PtO(cod) adsorbed on Pt(111) (cod: 1,5-cyclooctadiene) was studied in rev-vdW-DF2, where its shortest bond from adsorbate Pt to surface Pt equals 2.60 Å, its shortest adsorbate-to-substrate O–Pt bond distance equals 2.08 Å, its maximum Pt-C bond length within the adsorbate equals 2.21 Å, its largest C-C bond length inside the adsorbate equals 1.54 Å and its d_Pt–O of the adsorbed species equals 2.03 Å.